First-principles data

In3Au (Fm-3m) was studied in r2SCAN meta-GGA (remark: doubtful: the cell and its end members may not have kept one structure), where its ΔE_mix vs. Im-3m Au and Im-3m In equals -14.19 meV atom⁻¹.